Computed values

1. bare a-InGaZnO4, band of the Al-C stretch of CH3 bonded to Al (mixed with the motion of the slab's own bonds; one mode per cell) at the reacting site after the step AlMe2* → AlMe* + Me* (earlier: AlMe3 monomer dissociates at its bond to Me), cell area 1.2 nm²: r²SCAN+rVV10 (remark: one small patch, and a learned potential made the glass; the product may have lower forms) ⟨d⟩ of the stretching bonds 1.936 Å, Cartesian force constant of the bonded pair projected onto the bond axis 12.8 eV/Å², contrib. of named motion to band 35 %
2. Si(110) surface with all other sites capped by H, band of the Si-H stretch of SiH bonded to Ge and two Si (one mode per cell) beside the reacting site before the step GeH4(g) → GeH3* + H* (at two bonded surface atoms (bare Ge and bare Ge)), cell area 1.3 nm²: r²SCAN+rVV10 ⟨d⟩ of the stretching bonds 1.497 Å, Cartesian force constant of the bonded pair projected onto the bond axis 15.6 eV/Å²
3. (101) surface of α-cristobalite SiO2 with 4.9 Q³ silanols/nm², band of the S-H stretch of SH bonded to Mo (one mode per cell) at the reacting site after the step O-MoCl4* + H2S → O-MoCl3(SH)* + HCl (earlier: MoCl5 binds at O-H and loses Cl as HCl), cell area 1.6 nm²: DFT (PBEsol) (remark: the product may have lower forms) ⟨d⟩ of the stretching bonds 1.365 Å
4. bare rutile SnO2(110), band of the Sn-Cl stretch of Cl bonded to Sn (one mode per cell) at the reacting site after the step MoO2Cl2 → MoO2Cl* + Cl*, cell area 1.3 nm²: r²SCAN+rVV10 (remark: the product may have lower forms) ⟨d⟩ of the stretching bonds 2.354 Å, Cartesian force constant of the bonded pair projected onto the bond axis 10.4 eV/Å²
5. β-Si3N4(0001) with NH2 and NH coverages of 6.0 and 6.0 nm⁻², band of the Si-N stretch of NH2 bonded to Si (mixed with the motion of the slab's own bonds; one mode per cell) at the reacting site after the step N-HfCl3* + N2H4 → N-HfCl2(NHNH2)* + HCl (earlier: HfCl4 binds at N-H and loses Cl as HCl), cell area 1.5 nm²: r²SCAN+rVV10 (remark: the product may have lower forms) ⟨d⟩ of the stretching bonds 1.705 Å, Cartesian force constant of the bonded pair projected onto the bond axis 22.9 eV/Å², contrib. of named motion to band 70 %
6. bare Ru(0001), band of the C-H stretch of CH3 bonded to Si (the lower in wavenumber of 2 such; one mode per cell) at the reacting site after the step SiMe3* → SiMe2* + Me* (earlier: SiMe3(NMe2) dissociates at its bond to NMe2), 1.0 nm² cell: rev-vdW-DF2 (remark: the product may have lower forms) ⟨d⟩ of the stretching bonds 1.126 Å
7. hydroxylated α-Al2O3(0001), with 15.3 bridging OH per nm², band of the antisymmetric Mo-O stretch of O bonded to two Al and Mo (mixed with the skeletal bend at Al bonded to six O; 2 modes per cell) at the reacting site after the step O-H* + (O)2MoF4* → (O)3MoF3* + HF (earlier: MoF6 binds at O-H and loses F as HF, then the grafted group loses F as HF to another O-H), 1.4 nm² cell: DFT (PBEsol) (remark: the product may have lower forms) ⟨d⟩ of the stretching bonds 1.836 Å
8. clean Cu(111), band of the symmetric Cu-O stretch of O bonded to three Cu (mixed with the antisymmetric Ru-O stretch of O bonded to three Cu and Ru; one mode per cell) at the reacting site after the step RuO4 → RuO3* + O*, cell area 0.9 nm²: rev-vdW-DF2 (remark: the product may have lower forms) ⟨d⟩ of the stretching bonds 1.882 Å
9. clean Mo(110), band of the symmetric Mo-N stretch of NH bonded to three Mo (one mode per cell) at the reacting site after the step NH2* → NH* + H* (earlier: NH2 is adsorbed alone), cell area 1.1 nm²: rev-vdW-DF2 (remark: the product may have lower forms) ⟨d⟩ of the stretching bonds 2.104 Å
10. amorphous HfO2 with 6.7 OH/nm², band of the O-H stretch of hydrogen-bonded OH bonded to two Hf (the higher in wavenumber of 2 such; one mode per cell) at the reacting site after the step O-H* + MoO2Cl2 → O-MoO2Cl* + HCl, cell area 1.2 nm²: r²SCAN+rVV10 (remark: one small patch, and a learned potential made the glass; the product may have lower forms) ⟨d⟩ of the stretching bonds 0.970 Å, Cartesian force constant of the bonded pair projected onto the bond axis 45.5 eV/Å², H···O hydrogen-bond length 2.15 Å
11. otherwise clean Si0.25Ge0.75(001)-2×1, band of the Si-H stretch of SiH bonded to two Ge and Si (one mode per cell) at the reacting site before the step Cl* + H* → HCl(g) (at neighbouring atoms of two dimers in one row (Si-Cl and Si-H)), cell area 2.5 nm²: r²SCAN+rVV10 ⟨d⟩ of the stretching bonds 1.490 Å, Cartesian force constant of the bonded pair projected onto the bond axis 16.4 eV/Å²
12. 4H-SiC(0001), with one H on each top Si atom, band of the symmetric C-H stretch of CH3 bonded to N (6 modes per cell) at the reacting site after the step Si-H* + Hf(NMe2)4 → Si-Hf(NMe2)3* + HNMe2, 1.0 nm² cell: r²SCAN+rVV10 (remark: the product may have lower forms) ⟨d⟩ of the stretching bonds 1.101 Å, Cartesian force constant of the bonded pair projected onto the bond axis 27.6 eV/Å²